Computed values

crystal & space group & case & functional & remark & result \\
\hline
MgTaNi$_{2}$(110) surface & #123 & 6.5 Å film & HSE06 & doubtful: it includes the strain energy of another functional's geometry & surface energy 1.76 J/m² \\
Ti$_{6}$SnPb & #210 & - & r2SCAN+SOC & doubtful: it includes the strain energy of another functional's geometry & energy of formation -0.24 eV per atom \\
TiNi$_{2}$CuAl$_{2}$(010) surface & #38 & 6.3 Å film & HSE06 & - & density of states within about 0.2 eV of the Fermi level 0.446 states/eV per atom \\
cubic Pt$_{3}$Al & - & Ga incorporated on the Pt sublattice (GaPt), 1 in 24 & r2SCAN+rVV10 & - & density of states within about 0.4 eV of the Fermi level 0.449 states/eV per atom \\